First-principles data

ordered TiGe0.25Si1.75 in #5, -3.6% uniaxial deformation along [010] by PET-MAD-S 1.6 (machine-learned potential) → strain energy 15.79 meV/atom, uniaxial normal stress (compression negative) -10.57 GPa
delafossite CoPdO2, +2% equibiaxial strain in (0001) by PET-OMAD-S (machine-learned potential) → strain energy 9.653 meV/atom, average of the two in-plane principal stresses (tension taken as positive) 7.386 GPa
Hf2V3N5 in R-3m, -0.8% biaxial strain in the (0001) plane by DFT-PBEsol (remark: doubtful) → strain energy 1.846 meV/atom
PbGe3Si2N8 in #6, -1.2% uniaxial deformation along [010] by PET-MAD-S 1.6 (machine-learned potential) → strain energy 2.057 meV/atom, uniaxial normal stress (compression negative) -4.495 GPa
GeSiN2O in #8, -1.2% equibiaxial strain in (001) by DFT-PBEsol → strain energy 3.241 meV/atom, average of the two in-plane principal stresses (tension taken as positive) -3.313 GPa
MnIr in #12, +1.5% biaxial strain in (001), no Poisson relaxation by PET-OMat-S (machine-learned potential) → strain energy 5.882 meV/atom, average of the two in-plane principal stresses (tension taken as positive) 3.864 GPa
InSc2YN4 in #119, +0.75% equibiaxial strain in (001) by DFT-PBEsol → strain energy 1.462 meV/atom, average of the two in-plane principal stresses (tension taken as positive) 2.666 GPa
Hf4CN3 in #47, uniaxial ε_[001] = +2.4%, ε⊥ = 0 by SevenNet-l3i5 (machine-learned potential) → strain energy 8.366 meV/atom, uniaxial normal stress (compression negative) 9.174 GPa